{"formula": "Mg₂ScWS₅O", "sg": "#1", "xc": "DFT (PBEsol)", "formation energy [eV/atom]": -1.34}
{"formula": "magnesium silver chloride (MgAgCl₃)", "sg": "#162", "xc": "DFT-LDA", "formation energy [eV/atom]": -1.44}
{"formula": "Ga3SeP2", "sg": "Immm", "xc": "r2SCAN meta-GGA", "formation energy [eV/atom]": -0.20}
{"formula": "SrMg₄S₂O₃", "sg": "#8", "xc": "r2SCAN meta-GGA", "formation energy [eV/atom]": -2.31}
{"formula": "Hf2NbSn", "sg": "P4/mmm", "xc": "rVV10", "formation energy [eV/atom]": -0.21}
{"formula": "intermetallic Ir₃Pb₂Al", "sg": "#123", "xc": "r2SCAN+SOC", "formation energy [eV/atom]": 0.14}
{"formula": "intermetallic CrAu₅", "sg": "#123", "xc": "AM05", "remark": "not the ground state; doubtful: it includes the strain energy of another functional's geometry", "formation energy [eV/atom]": 0.12}
{"formula": "Sc₂SnSe₂S₂", "sg": "#8", "xc": "HSE06 hybrid DFT", "formation energy [eV/atom]": -1.55}